First-principles data

formula, symmetry, case, functional, remark, result
clean (111) facet of bixbyite-structured In₂O₃, -, "N atom (bonded to 2 C and Hf) of intact adsorbed HfCp(NMe2)3, θ = 0.56 nm⁻²", r²SCAN on r²SCAN+rVV10 geometries, "at best metastable, as a reacted form is lower", "ground-state partial charge on N from Bader analysis -1.27 e; Bader charge on core-ionised N, counting the hole's positive charge -1.20 e; gain in QTAIM electron population of the adsorbate due to the core hole (exaggerates the charge transfer) 0.16"
clean Ge(100)-p(2×2) surface with asymmetric dimers, -, "N atom (bonded to 2 C and Ti, and to Ge of the surface; one of 2 alike) of intact adsorbed Ti(NMe2)4, θ = 0.78 nm⁻²", r²SCAN on r²SCAN+rVV10 geometries, -, "ground-state partial charge on N from Bader analysis -1.27 e; Bader charge on core-ionised N, counting the hole's positive charge -1.21 e; gain in QTAIM electron population of the adsorbate due to the core hole (exaggerates the charge transfer) 0.34; difference between the highest and lowest initial-state N 1s shifts of like atoms 0.12 eV"
F–Si(100)(2×1) with one Si–F bond per dimer atom, -, "N atom (in C8H24N4Zr; bonded to 2 C and Zr, and to Si of the surface; one of 2 alike) of reacted Zr(NMe2)4 (split into C4H12F2N2Zr (with F2 from the slab, with no bond to the surface) and 2 × C2H6N (on Si)), θ = 0.85 nm⁻²", r²SCAN on r²SCAN+rVV10 geometries, other products may be lower, "ground-state partial charge on N from Bader analysis -1.52 e; Bader charge on core-ionised N, counting the hole's positive charge -1.33 e; gain in QTAIM electron population of the adsorbate due to the core hole (exaggerates the charge transfer) 0.23; difference between the highest and lowest initial-state N 1s shifts of like atoms 0.13 eV"
wurtzite AlN, P63mc, "Sc on Al's site next to Ti on Al's site, charge +1, atom: N with 1 Ti at 1.90 Å, 2 Al at 1.90 Å and 1 Sc at 2.08 Å, 1.9 Å from the defect", DFT-r2SCAN, -, ground-state q_Bader(N) -1.98 e; change in N Bader charge relative to the perfect crystal 0.42 e
AlTi₂C, "P6₃/mmc, No. 194", "interstitial N diffusion, highest-energy transition state of (001) in-plane migration, N with 1 Al and 2 Ti neighbors", DFT-r2SCAN, -, QTAIM atomic charge q(N) -1.92 e; volume of the N atom's Bader basin 14.3 Å3
rhombohedral LaAlO3, R-3c, "N on O's site next to Si on Al's site, charge 0, atom: N with 1 Si at 1.79 Å, 1 Al at 1.95 Å and 4 La at 2.52 to 2.77 Å, part of the defect", DFT-r2SCAN, -, ground-state q_Bader(N) -2.05 e
amorphous HfO2 with 6.7 OH per nm², -, "N atom (bonded to H and 2 C, and to Hf of the surface) of intact adsorbed HNEtMe, coverage 0.84 per nm²", r²SCAN on r²SCAN+rVV10 geometries, "one small patch, and a learned potential made the glass", "ground-state partial charge on N from Bader analysis -1.18 e; Bader charge on core-ionised N, counting the hole's positive charge -1.18 e; gain in QTAIM electron population of the adsorbate due to the core hole (exaggerates the charge transfer) 0.15"
gallium arsenide, -, "N atom occupying an As lattice site neighboring a S atom occupying an As lattice site, charge +1, atom: N with 4 Ga at 2.03 to 2.10 Å, part of the defect", DFT-r2SCAN, -, ground-state q_Bader(N) -1.34 e
Ni2Al3, P-3m1, "interstitial N, another low site, N next to 4 Al, host Ni displaced off the lattice sites, 1.32 Å from the nearest ideal Ni site", DFT-r2SCAN, -, QTAIM atomic charge q(N) -2.35 e; volume of the N atom's Bader basin 16.2 Å3
α-cristobalite SiO2(101) with 4.9 single silanols per nm², -, "N atom (in C2H7NSSb; bonded to 2 C and Sb; accepting an H bond from O) of the adsorbed product of the step O-Sb(NMe2)2* + H2S → O-Sb(NMe2)(SH)* + HNMe2 (earlier: Sb(NMe2)3 binds at O-H and loses NMe2 as HNMe2), coverage 0.61 per nm²", r²SCAN on r²SCAN+rVV10 geometries, the product may have lower forms, ground-state partial charge on N from Bader analysis -1.26 e
gallium nitride, -, "Cd atom occupying a Ga lattice site neighboring a Sc atom occupying a Ga lattice site, charge -1, atom: N with 2 Ga at 1.88 to 1.89 Å, 1 Sc at 2.01 Å and 1 Cd at 2.18 Å, 2.0 Å from the defect", DFT-r2SCAN, -, ground-state q_Bader(N) -1.62 e; change in N Bader charge relative to the perfect crystal -0.01 e
"bare, unpassivated NiSi(010) (space group No. 62, Pnma setting, b shortest)", -, "N atom (bonded to H and 2 C, and to Si of the surface) of intact adsorbed pyrrole, θ = 0.89 nm⁻²", r²SCAN on r²SCAN+rVV10 geometries, "the thin slab distorts; the surface is metastable, as it has a lower form", "ground-state partial charge on N from Bader analysis -1.29 e; Bader charge on core-ionised N, counting the hole's positive charge -1.23 e; gain in QTAIM electron population of the adsorbate due to the core hole (exaggerates the charge transfer) 0.58"